AlBN2, sheet | DFT-PBEsol | lowest optical phonon frequency at Γ (imaginary shown as negative) 191.2 cm⁻¹
B2 RuHf, -3% biaxial strain parallel to (110) | PW91 | lowest optical phonon frequency at Γ (imaginary shown as negative) 158.9 cm⁻¹
ReO3-type WO3, -0.5% axial strain in the [110] direction | DFT-PBEsol (remark: doubtful) | lowest optical phonon frequency at Γ (imaginary shown as negative) -297.5 cm⁻¹
CdZnO2 (P4/mmm) | DFT-PBEsol | lowest optical phonon frequency at Γ (imaginary shown as negative) -96.95 cm⁻¹
LaB2 (P6/mmm), +1.5% biaxial strain parallel to (11-20) | PET-MAD-S 1.6 (machine-learned potential) | lowest optical phonon frequency at Γ (imaginary shown as negative) 229.0 cm⁻¹
CdCsN3O6 (R3) | DFT-PBEsol | lowest optical phonon frequency at Γ (imaginary shown as negative) 59.60 cm⁻¹ | average high-frequency dielectric constant 3.128 | isotropically averaged refractive index n(λ → ∞) 1.769 | double refraction (n_e − n_o) -0.004
In3PAsSb (P3m1) | DFT-PBE | lowest optical phonon frequency at Γ (imaginary shown as negative) 32.37 cm⁻¹
MoSnNa2O6 (R-3) | PET-OMat-S+D3(BJ) (machine-learned potential) | lowest optical phonon frequency at Γ (imaginary shown as negative) 74.49 cm⁻¹
Zn4MgTe5 (R3m) | MACE-MPA-0+D3(BJ) (machine-learned potential) | lowest optical phonon frequency at Γ (imaginary shown as negative) 25.13 cm⁻¹
TiHfS4 (P-3m1) | PBE+D3(BJ) | lowest optical phonon frequency at Γ (imaginary shown as negative) 32.74 cm⁻¹
GaIn2Sb3 (Imm2), +1.2% axial strain in the [100] direction | PET-OMat-S (machine-learned potential) | lowest optical phonon frequency at Γ (imaginary shown as negative) 39.60 cm⁻¹
RuV3 (Fm-3m) | DFT-PBEsol | lowest optical phonon frequency at Γ (imaginary shown as negative) 245.2 cm⁻¹